Calculations on orthorhombic intermetallic BaRhIn3Sn (Pmma, orthorhombic) with r2SCAN yield a Ba 5d partial density of states at the Fermi level per eV per Ba atom of 0.25, a Rh 4d partial density of states at the Fermi level per eV per Rh atom of 0.39, an In 5s partial density of states at the Fermi level per eV per In atom of 0.10, an In 5p partial density of states at the Fermi level per eV per In atom of 0.18, a Sn 5s partial density of states at the Fermi level per eV per Sn atom of 0.073 and a Sn 5p partial density of states at the Fermi level per eV per Sn atom of 0.24.
Calculations on orthorhombic intermetallic Sr4Pd3Sn (Pmm2, orthorhombic) with r2SCAN yield a color coordinate L* of 73, an a* value of -1, a colour coordinate b* of 3 and a C* of 3.